1. amorphous indium-zinc oxide (1:3 In:Zn), O atom (neighbours Zn at 1.85 Å (which has 3 O), Zn at 1.89 Å (4 O), Zn at 1.89 Å (4 O); 3.74 Å from the defect) at an O vacancy (charge 0; the missing O was bonded to 1 In and 3 Zn; nearest metals Zn at 1.8 Å, Zn at 1.9 Å, In at 2.2 Å, Zn at 2.8 Å and Zn at 3.4 Å), broadening width 1 eV, energies corrected to reproduce the experimental peak in ZnO: LAK with a full core hole on r2SCAN geometries (remark: such values missed their lab check; a learned potential made the glass) onset of the O K-edge absorption (where the cross-section reaches 0.25 Mb) 531.60 eV, centroid of the O K-edge absorption (over 528 to 548 eV) 538.62 eV, peak energy of the O K-edge absorption (1st of 4 peaks) 534.6 eV, peak energy of the O K-edge absorption (2nd of 4 peaks) 536.8 eV, peak energy of the O K-edge absorption (3rd of 4 peaks) 540.0 eV, peak energy of the O K-edge absorption (4th of 4 peaks) 544.1 eV
2. amorphous indium-gallium oxide (3:1 In:Ga), O atom (of a hydroxyl; neighbours In at 2.19 Å (which has 5 O), In at 2.21 Å (6 O); H at 0.972 Å; 0.97 Å from the defect) at interstitial H (charge +1; as a hydroxyl; nearest metals In at 2.4 Å, In at 2.6 Å, Ga at 2.8 Å, In at 2.8 Å and In at 3.0 Å), broadening width 1 eV, energies corrected to reproduce the experimental peak in ZnO: r2SCAN with half a core hole (remark: such values missed their lab check; a learned potential made the glass; includes a lasting rearrangement of the glass) onset of the O K-edge absorption (where the cross-section reaches 0.25 Mb) 533.16 eV, centroid of the O K-edge absorption (over 528 to 548 eV) 539.67 eV, peak energy of the O K-edge absorption (1st of 3 peaks) 535.6 eV, peak energy of the O K-edge absorption (2nd of 3 peaks) 538.1 eV, peak energy of the O K-edge absorption (3rd of 3 peaks) 539.6 eV
3. amorphous indium-gallium oxide (2:1 In:Ga), O atom (neighbours Ga at 1.90 Å (which has 5 O), In at 2.03 Å (4 O), In at 2.04 Å (5 O)), defect-free quenched configuration #1, spectral broadening 1 eV, measured ZnO peak used as the energy calibration standard: r2SCAN with half a core hole (remark: such values missed their lab check; a learned potential made the glass) onset of the O K-edge absorption (where the cross-section reaches 0.25 Mb) 531.80 eV, centroid of the O K-edge absorption (over 528 to 548 eV) 539.05 eV, peak energy of the O K-edge absorption (1st of 4 peaks) 533.4 eV, peak energy of the O K-edge absorption (2nd of 4 peaks) 538.4 eV, peak energy of the O K-edge absorption (3rd of 4 peaks) 541.0 eV, peak energy of the O K-edge absorption (4th of 4 peaks) 546.3 eV
4. amorphous indium-gallium oxide (1:5 In:Ga), O atom (of a hydroxyl; neighbours Ga at 1.94 Å (which has 5 O), Ga at 2.02 Å (5 O); H at 0.974 Å; 0.97 Å from the defect) at interstitial H (charge +1; as a hydroxyl; nearest metals Ga at 2.4 Å, Ga at 2.5 Å, Ga at 2.9 Å, In at 3.0 Å and Ga at 3.1 Å), broadening width 1 eV, energies corrected to reproduce the experimental peak in ZnO: LAK with a full core hole on r2SCAN geometries (remark: such values missed their lab check; a learned potential made the glass; includes a lasting rearrangement of the glass) onset of the O K-edge absorption (where the cross-section reaches 0.25 Mb) 533.91 eV, centroid of the O K-edge absorption (over 528 to 548 eV) 539.58 eV, peak energy of the O K-edge absorption (1st of 3 peaks) 535.9 eV, peak energy of the O K-edge absorption (2nd of 3 peaks) 538.8 eV, peak energy of the O K-edge absorption (3rd of 3 peaks) 543.5 eV
5. amorphous InGaZnO4 generated with a cooling rate of 3 K/ps, random O atom, defect-free: r2SCAN with a full core hole (remark: such values missed their lab check; a learned potential made the glass) onset of the O K-edge absorption (where the cross-section reaches 0.25 Mb, with 1 eV broadening, calibrated to ZnO's measured peak, mean over 64 sites) 532.19 eV, onset of the O K-edge absorption (where the cross-section reaches 0.25 Mb, with 1 eV broadening, calibrated to ZnO's measured peak, lowest of 64 sites) 530.99 eV, onset of the O K-edge absorption (where the cross-section reaches 0.25 Mb, with 1 eV broadening, calibrated to ZnO's measured peak, highest of 64 sites) 533.50 eV, scatter (1σ) of the onset of the O K-edge absorption (over 64 sites) 0.51 eV, onset of the O K-edge absorption (where the cross-section reaches 0.25 Mb, with 1 eV broadening, calibrated to ZnO's measured peak, mean over the 8 sites where it's bonded to 2 Ga and 1 Zn) 532.65 eV
6. amorphous InGaZnO_x (In/Ga/Zn molar ratio 10/1/1), O atom (neighbours In at 2.06 Å (which has 5 O), In at 2.09 Å (6 O), In at 2.09 Å (6 O); 2.95 Å from the defect) at an O vacancy (charge 0; the missing O was bonded to 4 In; nearest metals In at 1.7 Å, In at 2.0 Å, In at 2.5 Å, In at 2.9 Å and Zn at 3.7 Å), broadening width 1 eV, energies corrected to reproduce the experimental peak in ZnO: r2SCAN with a full core hole (remark: such values missed their lab check; a learned potential made the glass) onset of the O K-edge absorption (where the cross-section reaches 0.25 Mb) 531.39 eV, centroid of the O K-edge absorption (over 528 to 548 eV) 538.04 eV, peak energy of the O K-edge absorption (1st of 3 peaks) 533.9 eV, peak energy of the O K-edge absorption (2nd of 3 peaks) 537.1 eV, peak energy of the O K-edge absorption (3rd of 3 peaks) 542.2 eV
7. amorphous InGaZnO_x (In/Ga/Zn molar ratio 3/1/1), O atom (of those within 4 Å) whose 1s level changes most at an O vacancy (charge 0): LAK with a full core hole on r2SCAN geometries (remark: such values missed their lab check; a learned potential made the glass; some sites may ionize in a larger cell; some sites aren't minima in HSE06; some sites include a lasting rearrangement of the glass) onset of the O K-edge absorption (where the cross-section reaches 0.25 Mb, with 1 eV broadening, calibrated to ZnO's measured peak, mean over the 6 sites where it's bonded to 3 In) 530.60 eV, onset of the O K-edge absorption (where the cross-section reaches 0.25 Mb, with 1 eV broadening, calibrated to ZnO's measured peak, mean over the 4 sites where it's bonded to 3 In and 1 Ga) 531.70 eV, onset of the O K-edge absorption (where the cross-section reaches 0.25 Mb, with 1 eV broadening, calibrated to ZnO's measured peak, mean over the 3 sites where it's bonded to 1 In, 1 Ga and 2 Zn) 532.01 eV, centroid of the O K-edge absorption (over 528 to 548 eV, with 1 eV broadening, calibrated to ZnO's measured peak, mean over 31 sites) 538.39 eV, centroid of the O K-edge absorption (over 528 to 548 eV, with 1 eV broadening, calibrated to ZnO's measured peak, lowest of 31 sites) 537.83 eV, centroid of the O K-edge absorption (over 528 to 548 eV, with 1 eV broadening, calibrated to ZnO's measured peak, highest of 31 sites) 538.85 eV
8. amorphous indium-zinc oxide (1:2 In:Zn), O atom (neighbours Zn at 1.96 Å (which has 4 O), Zn at 2.01 Å (4 O), Zn at 2.02 Å (4 O), In at 2.13 Å (5 O)), defect-free quenched configuration #6, spectral broadening 1 eV, measured ZnO peak used as the energy calibration standard: r2SCAN with a full core hole (remark: such values missed their lab check; a learned potential made the glass) onset of the O K-edge absorption (where the cross-section reaches 0.25 Mb) 532.15 eV, centroid of the O K-edge absorption (over 528 to 548 eV) 538.40 eV, peak energy of the O K-edge absorption (1st of 2 peaks) 534.0 eV, peak energy of the O K-edge absorption (2nd of 2 peaks) 539.1 eV
9. amorphous gallium-zinc oxide (1:2 Ga:Zn), O atom (neighbours Ga at 1.86 Å (which has 4 O), Zn at 1.95 Å (4 O), Ga at 2.12 Å (5 O), Zn at 2.15 Å (4 O)), defect-free quenched configuration #1, spectral broadening 1 eV, measured ZnO peak used as the energy calibration standard: r2SCAN with half a core hole (remark: such values missed their lab check; a learned potential made the glass) onset of the O K-edge absorption (where the cross-section reaches 0.25 Mb) 532.57 eV, centroid of the O K-edge absorption (over 528 to 548 eV) 539.27 eV, peak energy of the O K-edge absorption (1st of 2 peaks) 534.9 eV, peak energy of the O K-edge absorption (2nd of 2 peaks) 541.4 eV
10. amorphous gallium-zinc oxide (1:5 Ga:Zn), O atom (neighbours Zn at 2.01 Å (which has 4 O), Zn at 2.01 Å (4 O), Zn at 2.02 Å (4 O), Zn at 2.06 Å (4 O)), defect-free quenched configuration #4, spectral broadening 1 eV, measured ZnO peak used as the energy calibration standard: r2SCAN with a full core hole (remark: such values missed their lab check; a learned potential made the glass) onset of the O K-edge absorption (where the cross-section reaches 0.25 Mb) 532.13 eV, centroid of the O K-edge absorption (over 528 to 548 eV) 538.27 eV, peak energy of the O K-edge absorption (1st of 2 peaks) 534.4 eV, peak energy of the O K-edge absorption (2nd of 2 peaks) 544.2 eV
11. amorphous InGaZnO_x (In/Ga/Zn molar ratio 1/4/1), O atom (neighbours Ga at 1.83 Å (which has 4 O), Ga at 1.87 Å (4 O), Ga at 2.02 Å (6 O); 3.39 Å from the defect) at an O vacancy (charge +2; the missing O was bonded to 1 In and 2 Ga; nearest metals Ga at 2.6 Å, In at 2.7 Å, Ga at 3.1 Å, Ga at 3.3 Å and Zn at 3.4 Å), broadening width 1 eV, energies corrected to reproduce the experimental peak in ZnO: r2SCAN with a full core hole (remark: such values missed their lab check; a learned potential made the glass; includes a lasting rearrangement of the glass) onset of the O K-edge absorption (where the cross-section reaches 0.25 Mb) 532.95 eV, centroid of the O K-edge absorption (over 528 to 548 eV) 538.84 eV, peak energy of the O K-edge absorption (1st of 2 peaks) 535.3 eV, peak energy of the O K-edge absorption (2nd of 2 peaks) 539.3 eV
12. amorphous gallium-zinc oxide (5:1 Ga:Zn), O atom (neighbours Ga at 1.85 Å (which has 4 O), Ga at 1.93 Å (5 O), Ga at 1.98 Å (5 O)), defect-free quenched configuration #1, spectral broadening 1 eV, measured ZnO peak used as the energy calibration standard: r2SCAN with a full core hole (remark: such values missed their lab check; a learned potential made the glass) onset of the O K-edge absorption (where the cross-section reaches 0.25 Mb) 532.60 eV, centroid of the O K-edge absorption (over 528 to 548 eV) 539.07 eV, peak energy of the O K-edge absorption (1st of 4 peaks) 534.9 eV, peak energy of the O K-edge absorption (2nd of 4 peaks) 537.5 eV, peak energy of the O K-edge absorption (3rd of 4 peaks) 540.9 eV, peak energy of the O K-edge absorption (4th of 4 peaks) 543.9 eV
13. amorphous In-Zn oxide (In:Zn = 5:1), O atom (neighbours In at 2.06 Å (which has 5 O), In at 2.07 Å (6 O), In at 2.15 Å (6 O)), defect-free, quenched sample 7, 1 eV broadening, energy scale calibrated to ZnO's measured peak: LAK with a full core hole on r2SCAN geometries (remark: such values missed their lab check; a learned potential made the glass) onset of the O K-edge absorption (where the cross-section reaches 0.25 Mb) 531.34 eV, centroid of the O K-edge absorption (over 528 to 548 eV) 538.28 eV, peak energy of the O K-edge absorption (1st of 2 peaks) 533.2 eV, peak energy of the O K-edge absorption (2nd of 2 peaks) 536.6 eV
14. amorphous indium-zinc oxide (1:5 In:Zn), O atom (neighbours Zn at 1.92 Å (which has 4 O), Zn at 1.94 Å (4 O), Zn at 2.04 Å (4 O), Zn at 2.11 Å (5 O)), defect-free quenched configuration #5, spectral broadening 1 eV, measured ZnO peak used as the energy calibration standard: r2SCAN with a full core hole (remark: such values missed their lab check; a learned potential made the glass) onset of the O K-edge absorption (where the cross-section reaches 0.25 Mb) 531.98 eV, centroid of the O K-edge absorption (over 528 to 548 eV) 538.64 eV, peak energy of the O K-edge absorption (1st of 2 peaks) 534.1 eV, peak energy of the O K-edge absorption (2nd of 2 peaks) 545.7 eV
15. amorphous In-Ga-Zn oxide (In:Ga:Zn = 1:1:2), O atom (neighbours Zn at 1.96 Å (which has 3 O), Ga at 2.03 Å (3 O), In at 2.13 Å (5 O), Zn at 2.19 Å (4 O); 2.96 Å from the defect) at an O vacancy (charge 0; the missing O was bonded to 2 In, 1 Ga and 1 Zn; nearest metals Ga at 1.6 Å, In at 1.9 Å, Zn at 2.3 Å, In at 2.7 Å and Ga at 3.0 Å), 1 eV broadening, energy scale calibrated to ZnO's measured peak: r2SCAN with a full core hole (remark: such values missed their lab check; a learned potential made the glass; includes a lasting rearrangement of the glass) onset of the O K-edge absorption (where the cross-section reaches 0.25 Mb) 531.51 eV, centroid of the O K-edge absorption (over 528 to 548 eV) 538.33 eV, peak energy of the O K-edge absorption (1st of 2 peaks) 532.9 eV, peak energy of the O K-edge absorption (2nd of 2 peaks) 536.5 eV
16. amorphous gallium-zinc oxide (1:1 Ga:Zn), O atom (of a hydroxyl; neighbours Ga at 1.88 Å (which has 4 O), Zn at 2.00 Å (5 O); H at 0.966 Å; 0.97 Å from the defect) at interstitial H (charge +1; as a hydroxyl; nearest metals Ga at 2.4 Å, Zn at 2.4 Å, Ga at 3.0 Å, Zn at 3.1 Å and Zn at 3.5 Å), broadening width 1 eV, energies corrected to reproduce the experimental peak in ZnO: LAK with a full core hole on r2SCAN geometries (remark: such values missed their lab check; a learned potential made the glass) onset of the O K-edge absorption (where the cross-section reaches 0.25 Mb) 533.18 eV, centroid of the O K-edge absorption (over 528 to 548 eV) 539.22 eV, peak energy of the O K-edge absorption (the only peak) 535.9 eV
17. amorphous indium-gallium oxide (1:2 In:Ga), mean spectrum of 8 random O atoms, defect-free quenched configuration #4, spectral broadening 1 eV, measured ZnO peak used as the energy calibration standard: r2SCAN with half a core hole (remark: such values missed their lab check; a learned potential made the glass) onset of the O K-edge absorption (where the cross-section reaches 0.25 Mb) 532.22 eV, centroid of the O K-edge absorption (over 528 to 548 eV) 538.95 eV, peak energy of the O K-edge absorption (1st of 2 peaks) 534.9 eV, peak energy of the O K-edge absorption (2nd of 2 peaks) 540.0 eV
18. amorphous In-Zn oxide (In:Zn = 2:1), O atom (neighbours In at 2.05 Å (which has 4 O), In at 2.16 Å (6 O), In at 2.38 Å (6 O), In at 2.41 Å (6 O); 1.82 Å from the defect) at an O vacancy (charge +2; the missing O was bonded to 3 In; nearest metals In at 2.2 Å, In at 2.4 Å, In at 2.6 Å, In at 3.2 Å and Zn at 3.3 Å), 1 eV broadening, energy scale calibrated to ZnO's measured peak: LAK with a full core hole on r2SCAN geometries (remark: such values missed their lab check; a learned potential made the glass) onset of the O K-edge absorption (where the cross-section reaches 0.25 Mb) 531.11 eV, centroid of the O K-edge absorption (over 528 to 548 eV) 538.10 eV, peak energy of the O K-edge absorption (1st of 2 peaks) 533.5 eV, peak energy of the O K-edge absorption (2nd of 2 peaks) 537.3 eV
19. amorphous InGaZnO_x (In/Ga/Zn molar ratio 2/1/3), O atom (neighbours Zn at 2.05 Å (which has 4 O), Zn at 2.06 Å (4 O), In at 2.14 Å (6 O), In at 2.16 Å (6 O)), defect-free quenched configuration #4, spectral broadening 1 eV, measured ZnO peak used as the energy calibration standard: r2SCAN with half a core hole (remark: such values missed their lab check; a learned potential made the glass) onset of the O K-edge absorption (where the cross-section reaches 0.25 Mb) 531.77 eV, centroid of the O K-edge absorption (over 528 to 548 eV) 538.48 eV, peak energy of the O K-edge absorption (1st of 3 peaks) 533.9 eV, peak energy of the O K-edge absorption (2nd of 3 peaks) 537.8 eV, peak energy of the O K-edge absorption (3rd of 3 peaks) 541.0 eV
20. amorphous InGaZnO_x (In/Ga/Zn molar ratio 1/2/1), O atom (neighbours Ga at 1.81 Å (which has 4 O), Zn at 1.98 Å (4 O), In at 2.06 Å (5 O)), defect-free quenched configuration #5, spectral broadening 1 eV, measured ZnO peak used as the energy calibration standard: r2SCAN with a full core hole (remark: such values missed their lab check; a learned potential made the glass) onset of the O K-edge absorption (where the cross-section reaches 0.25 Mb) 531.64 eV, centroid of the O K-edge absorption (over 528 to 548 eV) 538.61 eV, peak energy of the O K-edge absorption (1st of 3 peaks) 535.2 eV, peak energy of the O K-edge absorption (2nd of 3 peaks) 537.5 eV, peak energy of the O K-edge absorption (3rd of 3 peaks) 545.8 eV
21. amorphous In2O3, mean spectrum of 8 random O atoms, defect-free, quenched sample 6, 1 eV broadening, energy scale calibrated to ZnO's measured peak: r2SCAN with a full core hole (remark: such values missed their lab check; a learned potential made the glass) onset of the O K-edge absorption (where the cross-section reaches 0.25 Mb) 531.74 eV, centroid of the O K-edge absorption (over 528 to 548 eV) 538.33 eV, peak energy of the O K-edge absorption (1st of 2 peaks) 533.5 eV, peak energy of the O K-edge absorption (2nd of 2 peaks) 539.2 eV
22. amorphous gallium-zinc oxide (2:1 Ga:Zn), random O atom, defect-free: LAK with a full core hole on r2SCAN geometries (remark: such values missed their lab check; a learned potential made the glass) onset of the O K-edge absorption (where the cross-section reaches 0.25 Mb, with 1 eV broadening, calibrated to ZnO's measured peak, mean over 64 sites) 532.62 eV, onset of the O K-edge absorption (where the cross-section reaches 0.25 Mb, with 1 eV broadening, calibrated to ZnO's measured peak, lowest of 64 sites) 531.66 eV, onset of the O K-edge absorption (where the cross-section reaches 0.25 Mb, with 1 eV broadening, calibrated to ZnO's measured peak, highest of 64 sites) 533.36 eV, scatter (1σ) of the onset of the O K-edge absorption (over 64 sites) 0.40 eV, onset of the O K-edge absorption (where the cross-section reaches 0.25 Mb, with 1 eV broadening, calibrated to ZnO's measured peak, mean over the 30 sites where it's bonded to 2 Ga and 1 Zn) 532.60 eV, onset of the O K-edge absorption (where the cross-section reaches 0.25 Mb, with 1 eV broadening, calibrated to ZnO's measured peak, mean over the 4 sites where it's bonded to 2 Ga and 2 Zn) 532.76 eV
23. amorphous InGaZnO_x (In/Ga/Zn molar ratio 2/3/1), O atom (neighbours Ga at 1.83 Å (which has 4 O), Ga at 1.92 Å (4 O), In at 2.36 Å (6 O), Zn at 2.42 Å (5 O)), defect-free quenched configuration #7, spectral broadening 1 eV, measured ZnO peak used as the energy calibration standard: r2SCAN with half a core hole (remark: such values missed their lab check; a learned potential made the glass) onset of the O K-edge absorption (where the cross-section reaches 0.25 Mb) 532.72 eV, centroid of the O K-edge absorption (over 528 to 548 eV) 538.49 eV, peak energy of the O K-edge absorption (1st of 3 peaks) 534.8 eV, peak energy of the O K-edge absorption (2nd of 3 peaks) 536.8 eV, peak energy of the O K-edge absorption (3rd of 3 peaks) 540.6 eV
24. amorphous InGaZnO_x (In/Ga/Zn molar ratio 1/3/2), O atom (neighbours Ga at 1.84 Å (which has 4 O), Zn at 1.98 Å (4 O), Ga at 2.01 Å (5 O), Zn at 2.16 Å (5 O)), defect-free quenched configuration #6, spectral broadening 1 eV, measured ZnO peak used as the energy calibration standard: r2SCAN with a full core hole (remark: such values missed their lab check; a learned potential made the glass) onset of the O K-edge absorption (where the cross-section reaches 0.25 Mb) 532.90 eV, centroid of the O K-edge absorption (over 528 to 548 eV) 538.78 eV, peak energy of the O K-edge absorption (1st of 3 peaks) 535.5 eV, peak energy of the O K-edge absorption (2nd of 3 peaks) 541.8 eV, peak energy of the O K-edge absorption (3rd of 3 peaks) 546.0 eV
25. amorphous InGaZnO_x (In/Ga/Zn molar ratio 4/1/1), O atom (neighbours In at 2.19 Å (which has 6 O), In at 2.20 Å (6 O), In at 2.24 Å (6 O), In at 2.36 Å (6 O), In at 2.46 Å (6 O)), defect-free quenched configuration #6, spectral broadening 1 eV, measured ZnO peak used as the energy calibration standard: r2SCAN with a full core hole (remark: such values missed their lab check; a learned potential made the glass) onset of the O K-edge absorption (where the cross-section reaches 0.25 Mb) 531.99 eV, centroid of the O K-edge absorption (over 528 to 548 eV) 537.86 eV, peak energy of the O K-edge absorption (1st of 2 peaks) 534.1 eV, peak energy of the O K-edge absorption (2nd of 2 peaks) 538.0 eV
26. amorphous InGaZnO_x (In/Ga/Zn molar ratio 2/1/2), O atom (neighbours Zn at 1.96 Å (which has 4 O), Zn at 2.09 Å (4 O), In at 2.18 Å (5 O), In at 2.20 Å (5 O)), defect-free quenched configuration #5, spectral broadening 1 eV, measured ZnO peak used as the energy calibration standard: r2SCAN with half a core hole (remark: such values missed their lab check; a learned potential made the glass) onset of the O K-edge absorption (where the cross-section reaches 0.25 Mb) 531.40 eV, centroid of the O K-edge absorption (over 528 to 548 eV) 538.48 eV, peak energy of the O K-edge absorption (1st of 3 peaks) 533.4 eV, peak energy of the O K-edge absorption (2nd of 3 peaks) 536.0 eV, peak energy of the O K-edge absorption (3rd of 3 peaks) 539.3 eV
27. amorphous InGaZnO_x (In/Ga/Zn molar ratio 4/2/3), O atom (of those within 4 Å) whose 1s level changes most at an O vacancy (charge 0): r2SCAN with half a core hole (remark: such values missed their lab check; a learned potential made the glass; some sites may ionize in a larger cell; some sites include a lasting rearrangement of the glass) onset of the O K-edge absorption (where the cross-section reaches 0.25 Mb, with 1 eV broadening, calibrated to ZnO's measured peak, mean over 23 sites) 531.24 eV, onset of the O K-edge absorption (where the cross-section reaches 0.25 Mb, with 1 eV broadening, calibrated to ZnO's measured peak, lowest of 23 sites) 530.46 eV, onset of the O K-edge absorption (where the cross-section reaches 0.25 Mb, with 1 eV broadening, calibrated to ZnO's measured peak, highest of 23 sites) 532.10 eV, scatter (1σ) of the onset of the O K-edge absorption (over 23 sites) 0.45 eV, onset of the O K-edge absorption (where the cross-section reaches 0.25 Mb, with 1 eV broadening, calibrated to ZnO's measured peak, mean over the 3 sites where it's bonded to 2 In, 1 Ga and 1 Zn) 531.63 eV, onset of the O K-edge absorption (where the cross-section reaches 0.25 Mb, with 1 eV broadening, calibrated to ZnO's measured peak, mean over the 4 sites where it's bonded to 3 In and 1 Zn) 531.06 eV
28. amorphous In-Ga-Zn oxide (In:Ga:Zn = 1:3:6), O atom (neighbours Ga at 1.94 Å (which has 4 O), Zn at 1.96 Å (4 O), Zn at 1.97 Å (4 O), Zn at 2.01 Å (3 O); 2.57 Å from the defect) at an O vacancy (charge +2; the missing O was bonded to 4 Zn; nearest metals Zn at 2.4 Å, Zn at 2.8 Å, Zn at 3.0 Å, Zn at 3.1 Å and Ga at 3.6 Å), 1 eV broadening, energy scale calibrated to ZnO's measured peak: r2SCAN with half a core hole (remark: such values missed their lab check; a learned potential made the glass; includes a lasting rearrangement of the glass) onset of the O K-edge absorption (where the cross-section reaches 0.25 Mb) 532.40 eV, centroid of the O K-edge absorption (over 528 to 548 eV) 539.03 eV, peak energy of the O K-edge absorption (1st of 3 peaks) 534.1 eV, peak energy of the O K-edge absorption (2nd of 3 peaks) 537.6 eV, peak energy of the O K-edge absorption (3rd of 3 peaks) 544.0 eV
29. amorphous In-Ga-Zn oxide (In:Ga:Zn = 3:2:1), O atom (neighbours Ga at 1.90 Å (which has 5 O), Zn at 1.93 Å (4 O), Zn at 1.97 Å (5 O), In at 2.64 Å (5 O); 2.66 Å from the defect) at an O vacancy (charge +2; the missing O was bonded to 2 In, 1 Ga and 1 Zn; nearest metals In at 2.4 Å, In at 2.5 Å, Ga at 2.6 Å, Zn at 2.9 Å and Zn at 3.0 Å), 1 eV broadening, energy scale calibrated to ZnO's measured peak: r2SCAN with half a core hole (remark: such values missed their lab check; a learned potential made the glass) onset of the O K-edge absorption (where the cross-section reaches 0.25 Mb) 531.89 eV, centroid of the O K-edge absorption (over 528 to 548 eV) 538.92 eV, peak energy of the O K-edge absorption (1st of 2 peaks) 534.9 eV, peak energy of the O K-edge absorption (2nd of 2 peaks) 540.3 eV
30. amorphous In-Ga-Zn oxide (In:Ga:Zn = 3:1:2), O atom (neighbours In at 2.09 Å (which has 5 O), In at 2.15 Å (7 O), Zn at 2.17 Å (5 O), In at 2.18 Å (5 O)), defect-free, quenched sample 7, 1 eV broadening, energy scale calibrated to ZnO's measured peak: r2SCAN with a full core hole (remark: such values missed their lab check; a learned potential made the glass) onset of the O K-edge absorption (where the cross-section reaches 0.25 Mb) 531.70 eV, centroid of the O K-edge absorption (over 528 to 548 eV) 538.18 eV, peak energy of the O K-edge absorption (1st of 2 peaks) 533.3 eV, peak energy of the O K-edge absorption (2nd of 2 peaks) 538.4 eV
31. amorphous In-Ga-Zn oxide (In:Ga:Zn = 2:2:1), O atom (of a hydroxyl; neighbours Ga at 1.97 Å (which has 5 O), Ga at 1.99 Å (5 O), Zn at 2.37 Å (5 O); H at 0.990 Å; 0.99 Å from the defect) at interstitial H (charge +1; as a hydroxyl; nearest metals Ga at 2.3 Å, Ga at 2.5 Å, Ga at 2.5 Å, In at 2.6 Å and Zn at 3.0 Å), 1 eV broadening, energy scale calibrated to ZnO's measured peak: r2SCAN with half a core hole (remark: such values missed their lab check; a learned potential made the glass) onset of the O K-edge absorption (where the cross-section reaches 0.25 Mb) 534.33 eV, centroid of the O K-edge absorption (over 528 to 548 eV) 540.69 eV, peak energy of the O K-edge absorption (1st of 4 peaks) 536.7 eV, peak energy of the O K-edge absorption (2nd of 4 peaks) 540.1 eV, peak energy of the O K-edge absorption (3rd of 4 peaks) 543.0 eV, peak energy of the O K-edge absorption (4th of 4 peaks) 546.1 eV